Computed values

| Compound | Symmetry | Case | Theory | Remark | Result |
|---|---|---|---|---|---|
| Fe₄Ni₅Pt | Amm2, orthorhombic | - | PET-OMat-S (machine-learned potential) | - | formation enthalpy -0.09 eV per atom |
| W₃AgO₈ | C2/m, monoclinic | - | DFT-r2SCAN | doubtful: it includes the strain energy of another functional's geometry | formation enthalpy -1.78 eV per atom |
| C9H8INO2S | P-1 | at 1.5 GPa | PET-MAD-S 1.6+D3(BJ) (machine-learned potential) | - | min. optical phonon freq. at Γ (imag. as negative) 47.32 1/cm |
| Hf₆NiAs₂ | P6̄2m, hexagonal | - | vdW-DF2 | - | density of electronic states g(E) within roughly 0.2 eV on either side of the Fermi level 0.647 states/eV per atom |
| CsAlAsH | P3m1, trigonal | +1.6% biaxial strain parallel to (0001) | DFT-r2SCAN | - | average volume per atom 25.3 Å3/atom |
| CrCoPt₆ | P4mm, tetragonal | +2% biaxial strain parallel to (001), zero out-of-plane strain | HSEsol | - | magnetic moment 0.00 μB per atom |
| ordered ZrS₀.₂₅Se₁.₅Te₀.₂₅ | P3m1, trigonal | - | rVV10 | - | density of electronic states g(E) within roughly 0.4 eV on either side of the Fermi level 0.235 states/eV per atom; VRH shear modulus G 21.50 GPa; polycrystalline Young's modulus (Hill) 53.49 GPa; C11 100.5 GPa; C12 23.07 GPa; C13 12.40 GPa |
| LaCoIn₅ | P4/mmm, tetragonal | applied [100]–[001] shear of +1.5% | DFT-PBEsol | - | density of electronic states g(E) within roughly 0.2 eV on either side of the Fermi level 0.385 states/eV per atom; E_strain 0.569 meV/atom; shearing stress 0.539 GPa |
| PdO₂F | C222₁, orthorhombic | -3% biaxial strain parallel to (010) | DFT-r2SCAN | - | average volume per atom 11.0 Å3/atom |
| LaY₂Co₂B₂N₃ | I4/mmm, tetragonal | - | DFT-r2SCAN | doubtful: it includes the strain energy of another functional's geometry | formation enthalpy -1.23 eV per atom |
| Cr₂Ta₂C₃ | C2/m, monoclinic | - | DFT-r2SCAN | - | B_0 264 GPa |
| PtZn₃ | I4/mmm, tetragonal | - | HSE12 | - | C13 95.37 GPa; C33 216.6 GPa; C44 82.53 GPa; ν (Hill average) 0.316 |
| ordered AlAs₀.₇₅Sb₀.₂₅ | R3m, rhombohedral | uniaxial strain ε = -2% along [0001] | DFT-r2SCAN | - | conduction-band effective mass 0.33 m0 |
| Nb2BiS6 | C2/m | -0.5% biaxial strain in the (001) plane | HSE12s | - | calculated electronic band gap 0.00 eV |
| Cs₂SiAsP | Ima2, orthorhombic | - | DFT-HSE06 | - | calculated density 3.785 g/cm3; average nearest-neighbor distance 2.806 Å; cell length a 6.315 Å; unit-cell edge length b 14.46 Å; c-axis length 7.680 Å; average distance from the Cs site to its 10 nearest neighbors 3.797 Å |
| W₂AlC | P6₃/mmc, hexagonal | - | DFT-r2SCAN | - | C33 373.1 GPa; C44 141.6 GPa; ν (Hill average) 0.295; polycrystalline P-wave velocity 5.359 km s⁻¹; shear sound speed (polycrystalline) 2.891 km s⁻¹; θ_D^el 406.7 K |
| V7InN2 | P4/mmm | - | SOGGA | doubtful | density of electronic states g(E) within roughly 0.2 eV on either side of the Fermi level 1.127 states/eV per atom |
| NaSbSe₂ | C2/c, monoclinic | - | DFT-PBEsol | - | formation enthalpy -0.63 eV per atom |
| Pt₄Ni₃PdAu₄Ga₄ | I4mm, tetragonal | - | DFT-HSE06 | - | density of electronic states g(E) within roughly 0.4 eV on either side of the Fermi level 0.246 states/eV per atom |
| CaLaGaGe | Amm2 | - | vdW-DF3-opt1 | - | formation enthalpy -0.73 eV per atom |
| Ge6H12N3OP | R3m | - | HSE06+BSE | - | E_B of the lowest-lying direct exciton 1.234 eV; refractive index at 589 nm including excitonic effects 1.986 |
| Co3Cu | P-6m2 | -1.6% biaxial strain in the (0001) plane | DFT-PBEsol | - | cell length a 2.422 Å; c-axis length 8.162 Å; calculated density 9.627 g/cm3; average nearest-neighbor distance 2.419 Å; smallest first-neighbour distance of copper 2.422 Å; distance from Cu to its farthest first-shell neighbor 2.530 Å |
| ScPt₃Ge | P4mm, tetragonal | with the lattice vectors of YPt₃Ge | DFT-r2SCAN | - | density of electronic states g(E) within roughly 0.2 eV on either side of the Fermi level 0.370 states/eV per atom; polycrystalline Young's modulus (Hill) 97.04 GPa; C11 183.8 GPa; C12 83.92 GPa; C13 87.57 GPa; C33 219.1 GPa |
| ordered SnS₀.₂Se₁.₈ | P3m1, trigonal | - | DFT-r2SCAN | doubtful: it includes the strain energy of another functional's geometry | formation enthalpy -0.43 eV per atom |